Calculated properties

Compound, Case, Method, Remark, Molecular adsorption energy (negative if bound) [eV]
"TiN(111), with a full layer of O in the places of the next N, and H on one O in three, carrying the product of O-H* + Ru(acac)2(CO)2 → O-Ru(acac)(CO)2* + Hacac", "H2 adsorbed, 1.62 nm² cell", rev-vdW-DF2//r2SCAN+rVV10, not checked against measurements; the precursor's own reaction is doubtful, -0.04
non-crystalline HfO₂ with an areal fluorine density of 6.7 atoms nm⁻², "methoxo(methyl)bis(methylcyclopentadienyl)hafnium adsorbed, surface cell area 1.19 nm²", HSE06-D3(BJ)//r2SCAN+rVV10, not checked against measurements; one patch of a glass that a learned potential made; the slab has a lower form, -2.20